Computed values

Tl3PS4 (space group Pnma) by HSE06, corrected for spin-orbit coupling → calculated smallest direct gap 2.82 eV [experiment: band gap = 2.0 eV (from S K emission and absorption edges, error 0.2 eV, X-ray emission and absorption)]